Computed values

harmonic transition-state theory on optB88-vdW//rev-vdW-DF2 predicts that H₂O₂* dissociation to OOH* and H* on the Rh(111) surface with 1.9 preadsorbed EtCp ligands per nm² (supercell area of 1.57 nm²) (remark: the same calculation in rev-vdW-DF2 missed its lab check on clean surfaces' barriers; any barrier to entering the layer is left out; may be too fast, as any rise to the separated fragments isn't counted; a reactant or product has no intact minimum) has a log10 of the reactive uptake coefficient at 300 °C, excluding site blocking by the layer of -0.3. harmonic transition-state theory on r²SCAN+rVV10//rev-vdW-DF2 predicts that the elementary step HCOOH* → COOH* + H* on PF₃-covered Mo(110) with 3.6 preadsorbed PF₃ per nm² (supercell area of 1.12 nm²) (remark: the same calculation in rev-vdW-DF2 missed its lab check on clean surfaces' barriers; any barrier to entering the layer is left out) has a log10 of the reactive uptake coefficient at 300 °C, excluding site blocking by the layer of 0.0. harmonic transition-state theory on RPBE//rev-vdW-DF2 predicts that the reaction Ru(dmbd)(CO)3* → Ru(dmbd)(CO)2* + CO* on Ru(10-15) precovered with 1.2 dmbd per nm² (1.69 nm² cell, dmbd: 2,3-dimethylbutadiene) (remark: only an estimate, as no saddle converged; may be too fast, as any rise to the separated fragments isn't counted) has a log10 of the reactive uptake coefficient at 300 °C, excluding site blocking by the layer of 0.0. harmonic transition-state theory on RPBE//rev-vdW-DF2 predicts that the elementary step CH₃CH₂I* → C₂H₅* + I* on CO-covered Ir(111) with 7.8 preadsorbed CO per nm² (supercell area of 1.03 nm²) (remark: the barrier may be too high, as the path starts above the reactants' lowest state; the layer rearranges into a higher form than its reference, and a lower one may exist; any barrier to entering the layer is left out; further bonds break past the saddle) has a log10 of the reactive uptake coefficient at 300 °C, excluding site blocking by the layer of -21.3.